Calculated properties

We ran LDA on PbZnSe2 [R-3m] (at 1 GPa) and found that its density of states within about 0.2 eV of the Fermi level is 0.061 states/eV per atom.
When B2 NbRu [Pm$\bar{3}$m] is calculated with SCAN, the density of states within about 0.2 eV of the Fermi level is 1.436 states/eV per atom and the mean Fermi velocity is 3.291 10⁵ m/s.